First-principles data

When Zr_Sr in tetragonal Ba2SrPbO (space group P4/mmm) (biaxial ε_∥ = +3.6% on (001), 25% Zr) is calculated with GGA-PBE, the unit-cell parameter a is 5.704 Å, the c-axis lattice parameter is 5.060 Å, the mean distance between the dopant and its 2 nearest neighbours is 2.068 Å and the relative variation of the volume per atom is -1.865 %.
When MgCuSn (F-43m) is measured, a = 6.262 Å (MgAgAs type). When half-Heusler MgCuSn is calculated with GGA-PBEsol, the unit-cell parameter a is 6.156 Å, the calculated density is 5.882 g/cm^3, the mean nearest-neighbour (NN) spacing is 2.665 Å and the smallest interatomic separation is 2.665 Å.
We ran GGA-PBE on Fe substituting for Pt in RhPtO4 (space group Cmmm) (1 in 4) and found that its unit-cell parameter a is 6.398 Å, its length of lattice vector b is 6.418 Å, its c-axis lattice parameter is 3.115 Å, its mean distance between the dopant and its 6 nearest neighbours is 1.914 Å and its relative variation of the volume per atom is -2.599 %.
When B_Si (site 6 of 9) in monoclinic GeSi9 (space group Cm) (doped with 3.7% boron) is calculated with r²SCAN, the unit-cell parameter a is 12.68 Å, the length of lattice vector b is 3.822 Å, the c-axis lattice parameter is 9.359 Å, the mean distance between the dopant and its 4 nearest neighbours is 2.069 Å and the relative variation of the volume per atom is -3.050 %.
When Sn_As (site 3 of 4) in monoclinic Ga4AlPAs4 (space group Cm) (1/12 substitution) is calculated with GGA-PBE, the unit-cell parameter a is 7.006 Å, the length of lattice vector b is 4.050 Å, the c-axis lattice parameter is 16.72 Å, the mean distance between the dopant and its 4 nearest neighbours is 2.594 Å and the relative variation of the volume per atom is 1.683 %.
We ran GGA-PBEsol on Cd_In (site 1 of 3) in rhombohedral In3AlO6 (space group R3) (1/12 substitution) and found that its unit-cell parameter a is 5.340 Å, its c-axis lattice parameter is 14.11 Å, its mean distance between the dopant and its 6 nearest neighbours is 2.292 Å and its relative variation of the volume per atom is 0.406 %.
When Sb substituting for Si (next to 1 Si and 3 Sn) in SnGe5Si2 (space group R3m) (12.5% Sb) is calculated with GGA-PBE, the unit-cell parameter a is 4.135 Å, the c-axis lattice parameter is 40.53 Å, the mean distance between the dopant and its 4 nearest neighbours is 2.736 Å and the relative variation of the volume per atom is 2.499 %.
When Bi_Te in rhombohedral SnPbTe2 (space group R-3m) (1/14 substitution) is calculated with GGA-PBEsol, the unit-cell parameter a is 4.493 Å, the c-axis lattice parameter is 22.06 Å, the mean distance between the dopant and its 6 nearest neighbours is 3.148 Å and the relative variation of the volume per atom is -0.370 %.
When orthorhombic Ti5C2N3 (space group Immm) is calculated with GGA-PBE, the unit-cell parameter a is 3.032 Å, the length of lattice vector b is 4.274 Å, the c-axis lattice parameter is 15.16 Å, the calculated density is 5.162 g/cm^3, the mean nearest-neighbour (NN) spacing is 2.126 Å and the smallest interatomic separation is 2.121 Å.
We ran GGA-PBE on trigonal Al6P5N (space group P31m) and found that its unit-cell parameter a is 6.494 Å, its c-axis lattice parameter is 6.131 Å, its calculated density is 2.453 g/cm^3, its mean nearest-neighbour (NN) spacing is 2.186 Å and its mean nearest-neighbour (NN) separation for aluminum is 2.088 Å.
When Sb_Se in trigonal In4Te2SeS (space group P3m1) (1/4 substitution) is calculated with PBE+D3(BJ), the unit-cell parameter a is 4.183 Å, the c-axis lattice parameter is 16.79 Å, the mean distance between the dopant and its 3 nearest neighbours is 2.790 Å and the relative variation of the volume per atom is 0.646 %.
When Ga_Li (site 2 of 2) in orthorhombic Li4BaNaSi2 (space group Pmm2) (doped with 12.5% gallium) is calculated with GGA-PBE, the unit-cell parameter a is 4.540 Å, the length of lattice vector b is 6.268 Å, the c-axis lattice parameter is 6.419 Å, the mean distance between the dopant and its 6 nearest neighbours is 2.649 Å and the relative variation of the volume per atom is -0.724 %.
When TiNiSi4 (space group P4/mmm) is calculated with r²SCAN, the unit-cell parameter a is 3.557 Å, the c-axis lattice parameter is 6.901 Å, the calculated density is 4.163 g/cm^3, the mean nearest-neighbour (NN) spacing is 2.386 Å and the smallest interatomic separation is 2.338 Å.
When In_Ge in orthorhombic GeSnO4 (space group Cmmm) (1/4 substitution) is calculated with GGA-PBEsol, the unit-cell parameter a is 6.598 Å, the length of lattice vector b is 6.621 Å, the c-axis lattice parameter is 3.107 Å, the mean distance between the dopant and its 6 nearest neighbours is 2.130 Å and the relative variation of the volume per atom is 4.812 %.
When Bi substituting for Mg (site 1 of 2) in Mg3Zn2O5 (space group I4/mmm) (1 in 15) is calculated with r²SCAN, the unit-cell parameter a is 3.017 Å, the c-axis lattice parameter is 21.88 Å, the mean distance between the dopant and its 6 nearest neighbours is 2.314 Å and the relative variation of the volume per atom is 5.081 %.
When Mg_Sc (site 3 of 3) in monoclinic Sc5AlN6 (space group P2/m) (doped with 20% magnesium) is calculated with GGA-PBEsol, the unit-cell parameter a is 5.394 Å, the length of lattice vector b is 3.111 Å, the c-axis lattice parameter is 7.621 Å, the mean distance between the dopant and its 6 nearest neighbours is 2.266 Å and the relative variation of the volume per atom is -0.860 %.
We ran r2SCAN+D3(BJ) on trigonal SnPtS2Se2 (space group P3m1) and found that its unit-cell parameter a is 3.680 Å and its c-axis lattice parameter is 11.49 Å.
We ran GGA-PBEsol on orthorhombic PtIrGeSi (space group Pmn21) and found that its unit-cell parameter a is 3.599 Å, its length of lattice vector b is 5.501 Å, its c-axis lattice parameter is 6.095 Å, its calculated density is 13.43 g/cm^3, its mean nearest-neighbour (NN) spacing is 2.437 Å and its smallest interatomic separation is 2.422 Å.
As measured, AcOCl (P4/nmm) has a = 4.24, c = 7.07 Å (PbFCl type, X-ray diffraction) and a density of 7.23 g/cm³ (PbFCl type, X-ray density from lattice constants, X-ray diffraction). When AcOCl (space group P4/nmm) is calculated with r²SCAN, the unit-cell parameter a is 4.258 Å, the c-axis lattice parameter is 7.139 Å, the calculated density is 7.145 g/cm^3, the mean nearest-neighbour (NN) spacing is 2.733 Å and the mean interatomic distance between chlorine and its 13 nearest neighbouring atoms is 3.400 Å.
We ran GGA-PBE on Zr substituting for Sc in ScAlSb2 (space group R3m) (1 in 7) and found that its unit-cell parameter a is 4.455 Å, its c-axis lattice parameter is 23.11 Å, its mean distance between the dopant and its 4 nearest neighbours is 2.825 Å and its relative variation of the volume per atom is -0.190 %.
We ran GGA-PBEsol on WMo2C3 (space group P-6m2) and found that its unit-cell parameter a is 2.894 Å and its c-axis lattice parameter is 8.441 Å.
When monoclinic InGaAl2Sb4 (space group Pm) is calculated with GGA-PBE, the unit-cell parameter a is 7.341 Å, the length of lattice vector b is 4.456 Å and the c-axis lattice parameter is 7.722 Å.
When Sb_As in CuPt-ordered Ga2PAs (space group R3m) (1/7 substitution) is calculated with GGA-PBEsol, the unit-cell parameter a is 3.946 Å, the c-axis lattice parameter is 19.36 Å, the mean distance between the dopant and its 4 nearest neighbours is 2.571 Å and the relative variation of the volume per atom is 1.827 %.
When N_O (site 1 of 2) in orthorhombic GeSiO4 (space group C2221) (1/16 substitution) is calculated with r²SCAN, the unit-cell parameter a is 7.056 Å, the length of lattice vector b is 7.098 Å, the c-axis lattice parameter is 6.920 Å, the mean distance between the dopant and its 2 nearest neighbours is 1.770 Å and the relative variation of the volume per atom is 0.809 %.